compound, symmetry, method, remark, mixing energy relative to AuGaTe2 and AgGaTe2 in the P1 structure [meV/atom]
AgAuGa2Te4 (silver gold gallium telluride), No. 1, PBEsol, doubtful: the cell and its end members may not have kept one structure, 7.254